At the r2SCAN+rVV10 level, C7H8Cl3N4ORe in #2 shows a dNN(C–H) of 1.08 Å, a dNN(C–N) of 1.34 Å, a dNN(Re–O) of 1.67 Å and a dNN(Re–Cl) of 2.36 Å.